Al2ZnCuIr2Zr3 in Amm2, no. 38
functional: DFT (r2SCAN)
product of resistivity and electron mean free path along the least favourable axis: 59.9 ×10⁻¹⁶ Ω m²

Cu3TlTe3 in R-3, no. 148
functional: r2SCAN+rVV10
zz component of the Te electric-field-gradient tensor in its principal axis system: -6.71 ×10²¹ V/m²
quadrupole asymmetry parameter for tellurium: 0.61

Ni2O5P in Pnma, no. 62
functional: r2SCAN+U
mean Bader basin volume V_Bader of Ni: 8.4 Å³
mean Bader basin volume V_Bader of P: 2.8 Å³
mean Bader basin volume V_Bader of O: 12.6 Å³

Pb2K3Cl8 in P-1, no. 2
functional: r2SCAN+rVV10
3p-projected electron count per K site in the occupied bands: 6.0
K 3p-band center vs. VBM (occupied states): -11.90 eV
6s-projected electron count per Pb site in the occupied bands: 1.8
Pb 6s-band center vs. VBM (occupied states): -6.32 eV
6p-projected electron count per Pb site in the occupied bands: 1.3
3p-projected electron count per Cl site in the occupied bands: 5.6

ordered CdTe0.25Se0.75 in Pmm2, no. 25
functional: GW (G₀W₀@r2SCAN)
computed lowest direct bandgap: 1.50 eV
renormalisation factor Z at the valence-band maximum: 0.76
quasiparticle renormalization factor Z at the CBM: 0.79
computed fundamental gap including spin–orbit effects: 1.37 eV
computed spin-orbit-corrected direct band-gap energy: 1.37 eV

Au3PdSr2 in Pmm2, no. 25
functional: DFT (r2SCAN)
interband contribution to ε_2 at 3 eV: 10
interband contribution to ε_2 at 5 eV: 4.4

Cr2ScYB8 in P2/m, no. 10
functional: DFT (r2SCAN)
product of resistivity and electron mean free path along the least favourable axis: 287 ×10⁻¹⁶ Ω m²

Pt2Au3Zn4 in C2/m
functional: DFT (r2SCAN)
product of resistivity and electron mean free path along the least favourable axis: 15.2 ×10⁻¹⁶ Ω m²